Computed values

crystal  symmetry  case  method  result
AuSn₅Sb₄  I4/mmm, No. 139  neutral Snᵢ defect, 30-site supercell  r2SCAN meta-GGA  density of states N(E) averaged over approximately EF ± 0.4 eV 0.456 states/eV per atom
K₂NaCuF₆ elpasolite  -  -  DFT (PBEsol)  largest local magnetic moment (spin contribution) 1.126 μ_B